First-principles data

An O atom (bonded to 2 In and 1 Zn; 3.68 Å from the defect) at interstitial H (charge -1; as a hydroxyl; nearest metals Ga at 2.3 Å, Zn at 2.5 Å, Zn at 2.8 Å, Ga at 2.9 Å and In at 2.9 Å) in amorphous indium gallium zinc oxide with an atomic ratio of In:Ga:Zn = 2:3:1 was studied in r²SCAN (remark: not checked against measurements; a learned potential made the glass; it may ionize in a larger cell; metals trap two of the electrons, and in HSE06 such forms are almost never as stable as charge +1; without the cell's charged background, about 0.2 eV higher per unit of positive charge; with the core hole its sign may differ), where its initial-state O 1s binding energy relative to the average for oxygen in the defect-free film equals -0.54 eV and its defect-induced initial-state shift in the O 1s binding energy of the same atom equals -0.12 eV.
An O atom (bonded to 3 In; 3.81 Å from the defect) at interstitial H (charge +1; as a hydroxyl; nearest metals Zn at 2.4 Å, Ga at 2.5 Å, Zn at 2.5 Å, In at 2.9 Å and In at 3.1 Å) in amorphous indium gallium zinc oxide with an atomic ratio of In:Ga:Zn = 3:2:1 was studied in r²SCAN (remark: not checked against measurements; a learned potential made the glass; without the cell's charged background, about 0.2 eV higher per unit of positive charge; with the core hole its sign may differ), where its initial-state O 1s binding energy relative to the average for oxygen in the defect-free film equals -1.05 eV and its defect-induced initial-state shift in the O 1s binding energy of the same atom equals 0.11 eV.